Formula, Symmetry, System, Method, Result
intermetallic Ba2PtPd(100) slab, "P2_1/m, No. 11", film thickness 5.7 Å, PBEsol, surface energy γ 0.41 J/m²
CdZnO2, R3m, "neutral Zn vacancy (site 2 of 2), 32-atom cell, from the pure elements", PBEsol, E_f 5.31 eV